Calculated properties

Task: estimate the r2SCAN meta-GGA result for a neutral Cu vacancy in Sr3FeCu2O9 (strontium iron copper oxide) [P-3] (45-site supercell, all Δμ = 0 relative to the elemental phases).
Answer: formation energy 4.0 eV

Task: estimate the PET-MAD-S 1.6 (machine-learned potential) result for a neutral As vacancy in Rb2KAs [P63/mmc] (32-atom cell, from the pure elements).
Answer: formation energy 2.6 eV

Task: estimate the mBEEF result for a neutral Al vacancy (site 2 of 2) in Ga2AlP3 [Pm] (24-atom cell, from the pure elements) (remark: doubtful: it includes the strain energy of another functional's geometry).
Answer: formation energy 5.4 eV

Q: What does HSE06 hybrid DFT give for a neutral Ti vacancy in Zr-Ti-In compound ZrTi2In5 [I4/mmm] (32-site supercell, all Δμ = 0 relative to the elemental phases) (remark: doubtful: it includes the strain energy of another functional's geometry)?
A: The formation energy is 1.3 eV.

Q: What does DFT (PBEsol) give for a neutral Rh vacancy in Ca-Rh-Al compound Ca2RhAl3 [R-3m] (24-site supercell, all Δμ = 0 relative to the elemental phases)?
A: The formation energy is 2.4 eV.

Q: What does r2SCAN+D3(BJ) give for a neutral Li interstitial in LaOH [R-3m] (24-site supercell, all Δμ = 0 relative to the elemental phases)?
A: The formation energy is 0.8 eV.

Q: What does r2SCAN meta-GGA give for neutral interstitial Pb in Ba2PbB6O12 [R-3] (42-site supercell, all Δμ = 0 relative to the elemental phases)?
A: The formation energy is 2.6 eV.

Q: What does BEEF-vdW give for a neutral Mo vacancy (site 1 of 2) in Mo-Ru-Co compound Mo2Ru3Co3 [Amm2] (32-site supercell, all Δμ = 0 relative to the elemental phases) (remark: doubtful: it includes the strain energy of another functional's geometry)?
A: The formation energy is 3.1 eV.

Q: What does DFT (PBEsol) give for a neutral Hf-on-Rh antisite in Hf-Zr-Rh compound Hf2ZrRh [P4/mmm] (32-site supercell, all Δμ = 0 relative to the elemental phases)?
A: The formation energy is 2.8 eV.

Q: What does r2SCAN meta-GGA give for a neutral C interstitial in Ca-Au-Zn compound CaAu2Zn5 [Immm] (24-site supercell, all Δμ = 0 relative to the elemental phases)?
A: The formation energy is 2.4 eV.

Q: What does DFT (PBEsol) give for a neutral Na vacancy (site 2 of 2) in Na2LaYSe4 (sodium lanthanum yttrium selenide) [P2/m] (32-site supercell, all Δμ = 0 relative to the elemental phases)?
A: The formation energy is 3.3 eV.

Q: What does r2SCAN+rVV10 give for a neutral Pb vacancy (site 1 of 5) in Pb5S3SeTe [Imm2] (30-atom cell, from the pure elements)?
A: The formation energy is 2.2 eV.

Task: estimate the r2SCAN+rVV10 result for neutral interstitial Se in Pb8Se3Te5 [P2/m] (32-site supercell, all Δμ = 0 relative to the elemental phases).
Answer: formation energy 1.7 eV

Task: estimate the r2SCAN meta-GGA result for a neutral Rh-on-Zr antisite in ZrRhAs (zirconium rhodium arsenide) [P31m] (27-site supercell, all Δμ = 0 relative to the elemental phases).
Answer: formation energy 2.6 eV

Q: What does r2SCAN meta-GGA give for a neutral Co-on-Mg antisite in MgCoNi2C (magnesium cobalt nickel carbide) [P4/mmm] (30-site supercell, all Δμ = 0 relative to the elemental phases) (remark: doubtful: it includes the strain energy of another functional's geometry)?
A: The formation energy is 1.0 eV.

Task: estimate the r2SCAN+D3(BJ)-ATM result for a neutral Ti-on-Al antisite in Ti2AlC [R-3m] (28-atom cell, from the pure elements).
Answer: formation energy 1.1 eV